DFT results

r2SCAN+rVV10 run on a shorted capacitor of wurtzite Ga0.67Sc0.33N (0001) between W-ended WN(0001) electrodes, 8 cation planes thick, ordered alloy with zigzag chains of the rarer cation, NiAs-type WN strained to fit the film, single domain (remark: not checked against measurements; an interface reacted) finished: zero-field OOP polarization of the mid-film geometry (layered-hexagonal ref.) = 116.6 μC/cm², electric displacement field (D) at the film midplane = 116.7 μC/cm², out-of-plane strain at the film centre with respect to bulk constrained to the same in-plane lattice = 0.2 %
RPBE run on NiSi2 (fluorite, C1), Σ11 (113)[1-10] symmetric tilt GB, Ru on Ni site, one segregated atom for every 0.72 nm² of boundary (remark: not checked against measurements) finished: solute segregation energy to the energetically preferred site from a substitutional site in bulk NiSi2 (negative if bound) = -0.17 eV
LAK on r2SCAN geometries run on indium zinc oxide (amorphous, 1 In per 5 Zn), Zn atom (bonded to 4 O; 2.92 Å from the defect) at interstitial H (charge +1; as a hydroxyl; nearest metals Zn at 2.3 Å, Zn at 2.3 Å, Zn at 2.6 Å, Zn at 2.6 Å and Zn at 2.7 Å) (remark: such values missed their lab check; a learned potential made the glass) finished: C_Q (e²qQ/h) of ⁶⁷Zn = 34.6 MHz
PBEsol on HSE06 geometries run on monoclinic hafnium oxide, Y–Li defect pair (Y_{Hf}–Li_{i}), charge +1, spin 1/2, about C1 symmetry, nucleus: Li with 5 O at 1.80 to 2.19 Å and 3 Hf at 2.43 to 2.81 Å, part of the defect, 5.15 Å from the atom with the most spin (remark: a lower, rearranged state exists) finished: ⁷Li isotropic hyperfine coupling constant = -0.06 MHz, anisotropic ⁷Li hyperfine constant b (A∥ = a + 2b) = 0.14 MHz, e²qQ/h for ⁷Li = 0.21 MHz, Voronoi atomic spin population ρ = 0.000 electrons
RPBE on r2SCAN geometries run on VN (vanadium nitride) [P-6m2], vacancy-assisted Nb migration, V-site substitutional–vacancy pair, vacancy also on the V site (remark: the same calculation in r2SCAN missed its lab check) finished: diffusion activation energy at constant vacancy concentration = 2.28 eV
RPBE//r2SCAN+rVV10 run on Ni(111) with a single adatom, reaction Ni(CH3COO)* → Ni(CH3COO)(g) at the added Ni atom (originally bonded to 3 Ni), 1.30 nm² surface cell (remark: not checked against measurements) finished: etch product desorption energy = 2.47 eV
r2SCAN-D4//ωB97X-D3(BJ) run on gas-phase dissociative ionization e⁻ + Hf(NMe2)3(SMe) → Hf(NMe2)2(SMe)⁺ + NMe2 + 2 e⁻ (remark: not checked against measurements) finished: thermochemical threshold at 0 K = 9.52 eV
ωB97M-V//ωB97X-D3(BJ) run on gaseous Ir(N(CH3)2)Cl2 (remark: strong spin-orbit coupling is left out) finished: ΔE_ST (triplet minus singlet) = 24.5 kJ mol⁻¹
r2SCAN + T-matrix and Boltzmann transport run on AlN (aluminum nitride), Fe at the Al position (Fe_{Al}), orientation-averaged, defect charge +2, spin moment 3 μ_B, concentration 1·10²⁰ cm⁻³, neglecting scattering by free electrons and holes (remark: this method missed its lab check on dopants that give free carriers; the defect's scattering is probably a little low; leaves out scattering by the defect's spin or reorientation; rough, as its electronic state depends on the k-points; the force constants are rough) finished: suppression of the phonon thermal conductivity at room temperature = 65 %, increase in thermal resistivity at room temperature = 5.4 m K/kW
HISS run on ceria (CeO2), O vacancy defect (Vac_{O}), net spin moment: 0 μB for charge +2, 1 μB for charge +1 (remark: from an extrapolated curve; such barriers missed their lab check, and real ones can be far lower) finished: classical thermal barrier for electron capture from the 1D configuration-coordinate model, starting charge state +2 = 0.02 eV
r2SCAN+rVV10 run on hexagonal La2O3(0001) with no adsorbates, etch step *OH + *OH → *O + H2O(g) (H2O forming from OH and a neighbouring OH; once the site has reacted with 2 HCl), 1.20 nm² surface cell (remark: not checked against measurements; other bonds change too) finished: energy required to desorb the volatile reaction product = 0.74 eV
transition-state theory on RPBE//r2SCAN+rVV10 run on clean (010)-oriented β-Ga2O3 surface, etch step Cl2(g) → Cl (on 1 O) + Cl (on 2 Ga), with the surface's O-Ga formed (Cl2 breaking its Cl-Cl bond), 1.37 nm² surface cell (remark: not checked against measurements; the surface is metastable, as it has a lower form) finished: decadic logarithm of the barrier-crossing frequency per vacant site in s⁻¹ from the gas at 1 Torr and 600 °C = 1.0, log10 k (k in s⁻¹, reaction from the adsorbed state, 25 °C) = 8.3, log10 k (k in s⁻¹, reaction from the adsorbed state, 250 °C) = 9.9
rev-vdW-DF2 run on C6H6 on Ru/Si-terminated CsCl-type RuSi(110) precovered with 14.4 Si atoms per square nanometre, surface cell area 0.97 nm² finished: net Bader charge of the adsorbate = 0.00 e, Δφ on adsorption = -0.24 eV, maximum harmonic vibrational wavenumber of the adsorbate = 3092 cm^-1
harmonic transition-state theory on r2SCAN+rVV10//rev-vdW-DF2 run on the reaction Ru(PhEt)(chd)* → Ru(chd)* + PhEt* on Ru(0001) precovered with 3.8 NH per nm², 1.59 nm² cell, PhEt: ethylbenzene, chd: 1,3-cyclohexadiene (remark: the same calculation in rev-vdW-DF2 missed its lab check on clean surfaces' barriers; any barrier to entering the layer is left out; may be too fast, as any rise to the separated fragments isn't counted) finished: log10 of the reactive sticking coefficient at 300 °C, neglecting site blocking by the layer = -0.3
r2SCAN ΔSCF on HSE06 geometries run on amorphous HfO2/amorphous Al2O3 heterostructure, O atom (bonded to 1 Al at 1.75 Å and 2 Hf at 2.01 to 2.56 Å; 3.1 Å from the defect's centre; 1.3 Å into the amorphous Al2O3 from the interface) at an O vacancy (charge 0; 0.5 Å into the amorphous Al2O3 from the interface) in a stack (remark: atoms' shifts narrowly missed their lab check; one small model of the interface) finished: O 1s core-electron binding energy shift (ΔCEBE), zeroed at the interior average of the amorphous Al2O3 film without the defect = -0.75 eV
PBEsol ΔSCF on r2SCAN+rVV10 geometries run on (2×2) phase of fcc-site O on Ir(111) at 1/4 ML coverage, C atom (bonded to 3 H and N; one of 8 alike) of intact adsorbed Ti(NMe2)4, adsorbed at an areal density of 0.98/nm² (remark: not checked against measurements; partly dissociated, with a bond stretched by over 18%) finished: core-level C 1s binding-energy shift (relative to C bonded to 3 H and N in gaseous Ti(NMe2)4, a mean over 8 such atoms, after adding the adsorbate-free surface's work function) = -0.52 eV
DFT-r2SCAN run on amorphous oxide with a metal composition of In:Ga:Zn = 3:1:1, O atom (bonded to 3 In and 1 Ga; 3.99 Å from the defect) at interstitial H (charge +1; as a hydroxyl; nearest metals In at 2.5 Å, Ga at 2.6 Å, Zn at 2.6 Å, In at 2.6 Å and In at 2.7 Å) (remark: not checked against measurements; a learned potential made the glass; without the cell's charged background, about 0.2 eV higher per unit of positive charge; with the core hole its sign may differ) finished: O 1s binding energy shift without final-state effects, relative to the O average in the defect-free film = 0.33 eV, initial-state contribution to the O 1s binding energy shift, referenced to the same atom with no defect present = 0.53 eV
DFT-r2SCAN run on indium zinc oxide (amorphous, 1 In per 2 Zn), O atom (bonded to 3 Zn; 1.67 Å from the defect) at interstitial H (charge -1; as a hydroxyl; nearest metals Zn at 2.2 Å, Zn at 2.5 Å, Zn at 2.6 Å, In at 2.8 Å and In at 2.9 Å) (remark: not checked against measurements; a learned potential made the glass; it may ionize in a larger cell; metals trap two of the electrons, and in HSE06 such forms are almost never as stable as charge +1; without the cell's charged background, about 0.2 eV higher per unit of positive charge; with the core hole its sign may differ) finished: O 1s binding energy shift without final-state effects, relative to the O average in the defect-free film = -0.39 eV, initial-state contribution to the O 1s binding energy shift, referenced to the same atom with no defect present = 0.04 eV
r2SCAN+rVV10 run on polar orthorhombic (Pca21) Hf0.75Zr0.25O2 with Gd on 6.25% of the cation sites and compensating vacancies on 1.56% of the O sites, stress-free, one quasi-random Hf23Zr7Gd2O63 cell (remark: not checked against measurements) finished: average ion-clamped dielectric constant ε_∞ = 4.76
harmonic transition-state theory on optB88-vdW//rev-vdW-DF2 run on CH3CHCHC* dissociation to CH2CHCHC* + H* at the (100) surface of rhodium (remark: the same calculation in rev-vdW-DF2 missed its lab check on barriers) finished: log₁₀ of the forward rate constant k_f (s⁻¹) at 200 °C = 6.9, log₁₀ of the forward rate constant k_f (s⁻¹) at 300 °C = 7.8, log₁₀ of the forward rate constant k_f (s⁻¹) at 400 °C = 8.5, log10 of the reverse rate constant in s⁻¹ at 300 °C, per site at unit coverages = 6.6
HSE06 on r2SCAN geometries run on amorphous oxide with a metal composition of In:Ga:Zn = 3:2:1, O atom (bonded to 1 In, 1 Ga and 1 Zn; 2.78 Å from the defect) at an O vacancy (charge +2; the missing O was bonded to 1 Ga and 3 Zn; nearest metals Zn at 2.4 Å, Zn at 2.5 Å, Zn at 2.6 Å, Ga at 2.7 Å and In at 3.1 Å) (remark: such values missed their lab check; a learned potential made the glass) finished: oxygen-17 quadrupolar coupling C_Q = 3.32 MHz
RPBE//r2SCAN+rVV10 run on monolayer H-terminated Ge(110) (one H per top Ge atom) after uptake of a further 8.8 H atoms per nm², reaction 1/2 H2(g) → H(surface), 1.36 nm² surface cell (remark: r2SCAN+rVV10 missed its lab check on metals; a rebuilt layer, which a real surface needn't reach) finished: mean energy of reaction for building up this coverage from zero = 0.24 eV
HSE06 on r2SCAN geometries run on Fd-3m germanium host with cadmium impurities at 3.12% occupancy of the Ge site (1.4×10²¹ cm⁻³), periodically repeated neutral dopants, lattice constants fixed at the undoped r2SCAN values, no SOC, L-point conduction band edge (remark: not checked against measurements) finished: valence band edge shift due to doping (lowest split component) = -0.874 eV, spectral weight (SW) of the lowest of the levels split from the top of the valence band = 18 %, change in energy with doping of the next-to-lowest level arising from valence band edge splitting = 0.463 eV, spectral weight carried by the second-lowest component of the split valence band maximum = 79 %
DFT-PBEsol run on Ta (tantalum) [Im-3m], Sb solute substituting for Ta at the 71° mixed dislocation with Burgers vector 1/2⟨111⟩, Burgers vector b = 1/2⟨111⟩, ξ = ⟨111⟩, glide on (110), linear defect density of 1 per 8.5 Å finished: distance between Sb and its closest neighboring atom at the core = 2.67 angstrom, net charge of Sb at the dislocation core from Löwdin population analysis = 0.12 e, distance r from the core center, most stable site = 1.4 angstrom, excess Voronoi volume of the lowest-energy site, evaluated in the undecorated dislocation core = -4.4 %